{"compound": "CHC on a ScSi(010) surface terminated by both Sc and Si atoms (indexed with c < a < b)", "method": "rev-vdW-DF2", "shortest interfacial C–Si bond, adsorbate C to surface Si [Å]": 1.92, "shortest interfacial C–Sc bond, adsorbate C to surface Sc [Å]": 2.29, "C–C bond distance in the adsorbate [Å]": 1.40, "carbon–hydrogen bond length in the adsorbate [Å]": 1.10}
{"compound": "Co(iPr-dad)2 adsorbed on Co/Si-terminated CoSi(100) precovered with 14.1 Si per nm²", "system": "1.56 nm² cell, iPr-dad: 1,4-diisopropyl-1,4-diazabutadiene", "method": "rev-vdW-DF2", "remark": "the surface itself rearranges", "shortest interfacial C–Si bond, adsorbate C to surface Si [Å]": 2.03, "longest intra-adsorbate C-C bond length [Å]": 1.53, "d_max(Co-N) within the adsorbate [Å]": 1.89, "d_max(C-N) within the adsorbate [Å]": 1.48}
{"compound": "CH3NCH2* on NbSi2(10-12) (Si-terminated) with 5.9 C per nm² pre-adsorbed", "system": "simulation cell of 1.53 nm² in the surface plane", "method": "rev-vdW-DF2", "remark": "the surface itself rearranges; the layer rearranges into a lower form than its reference; the layer has a lower arrangement that the search missed; the search may have missed a lower arrangement of the layer; the layer is metastable", "shortest interfacial C–Si bond, adsorbate C to surface Si [Å]": 1.95, "shortest interfacial N–Si bond, adsorbate N to surface Si [Å]": 1.81, "shortest interfacial N–Nb bond, adsorbate N to surface Nb [Å]": 2.46, "carbon–hydrogen bond length in the adsorbate [Å]": 1.10, "d_max(C-N) within the adsorbate [Å]": 1.51}
{"compound": "CHCHCH adsorbed on Ni/Si-terminated NiSi(010) (axes b < a < c)", "method": "rev-vdW-DF2", "shortest interfacial C–Si bond, adsorbate C to surface Si [Å]": 1.88, "shortest interfacial C–Ni bond, adsorbate C to surface Ni [Å]": 2.11, "d_max(C-H) within the adsorbate [Å]": 1.11, "longest intra-adsorbate C-C bond length [Å]": 1.50}
{"compound": "AlMe2(OiPr) adsorbed on bare β-Si3N4(0001)", "system": "intact molecule, surface coverage 0.67 nm^-2", "method": "r²SCAN+rVV10", "remark": "the surface is metastable, as it has a lower form; at best metastable, as a reacted form is lower in r2SCAN+rVV10", "closest bonding distance of adsorbate C to surface Si [Å]": 1.90, "closest bonding distance of adsorbate Al to surface N [Å]": 1.80, "closest bonding distance of adsorbate O to surface Si [Å]": 1.72, "largest Al-C bond length change, adsorbed minus free molecule [Å]": 0.313, "largest Al-O bond length change, adsorbed minus free molecule [Å]": 0.200, "largest C-O bond length change, adsorbed minus free molecule [Å]": 0.070}